Calculated properties

Pa4Sb3 (I-43d) was studied in DFT (r2SCAN) (remark: the magnetic order is undecided), where its magnetic moment equals 0.00 μB/atom.